r²SCAN predicts that W on Ti's site in amorphous Ti35Al15N50 (mean over sites) (remark: not checked against measurements; a learned potential made the glass; sites were chosen for an easy hop of the host's atom) has a barrier to hop into a neighbouring Ti vacancy of 0.74 eV.

r²SCAN gives Na at an Ti site in a-TiSi (site average) (remark: not checked against measurements; a learned potential made the glass; only 2 sites gave a value; sites were chosen for an easy hop of the host's atom) a barrier to hop into a neighbouring Ti vacancy of 0.35 eV.